Crystal; Space group; Functional; Result
SrAg4Bi2; R-3m; r2SCAN; "nearest neighbours (Ag–Bi) 2.91 Å; nearest neighbours (Sr–Bi) 3.41 Å"
TiAsS; Immm, #71; r2SCAN; "nearest neighbours (As–As) 2.41 Å; nearest neighbours (Ti–S) 2.46 Å"
BaPd4Au8; I4/mmm; r2SCAN; "nearest neighbours (Pd–Au) 2.73 Å; nearest neighbours (Ba–Au) 3.23 Å"
Eu3Os4Ge13; Pm-3n, #223; r2SCAN; "nearest neighbours (Os–Ge) 2.50 Å; nearest neighbours (Ge–Ge) 2.65 Å; nearest neighbours (Eu–Os) 3.23 Å"